| crystal | symmetry | system | functional | remark | phonon frequency (below which 50% of the heat is carried) [THz] | phonon mean free path (below which 50% of the heat is carried) [nm] |
|---|---|---|---|---|---|---|
| zinc blende AlP | F4̄3m | Ta substituting for Al, defects of charge +2 at 1×10²⁰ cm⁻³, 300 K, single-mode relaxation time approximation, no scattering by free electrons or holes | PBEsol (partly with r²SCAN force constants) + T-matrix and Boltzmann transport | the same calculation in r2SCAN missed its lab check on dopants that give free carriers; the defect's scattering is probably a little low; from a small supercell, whose images affect the defect strongly | 3.3 | 56 |
| zinc blende BP | F4̄3m | La substituting for B, 300 K, 1E20 defects/cm3, defect charge +1 e, 1 unpaired e⁻, La relaxed away from the ideal site, RTA solution without free-carrier scattering | PBEsol (partly with r²SCAN force constants) + T-matrix and Boltzmann transport | the same calculation in r2SCAN missed its lab check on dopants that give free carriers; leaves out scattering by the defect's spin or reorientation; rough, as its electronic state depends on the k-points; sensitive to a small gap between the defect's levels | 5.9 | 61 |
| beta-Ga₂O₃ | C2/m | S substituting for O, O site of threefold coordination with two octahedrally coordinated Ga neighbors, +2 charge state, S displaced off the site, without free-carrier scattering, defect density 1×10^20 cm^-3, at 300 K within the RTA | PBEsol (partly with r²SCAN force constants) + T-matrix and Boltzmann transport | the same calculation in r2SCAN missed its lab check on dopants that give free carriers; the defect's scattering is probably a little low | 2.0 | 78 |
| ZnInGaO₄ | R3m | Sr substituting for Ga, ordered model, q = -1, n_def = 1×10²⁰ cm⁻³, T = 300 K, BTE-RTA without phonon-carrier scattering | r²SCAN + T-matrix and Boltzmann transport | this method missed its lab check on dopants that give free carriers; the defect's scattering is probably a little low; the real, disordered material conducts heat much less well | 1.3 | 230 |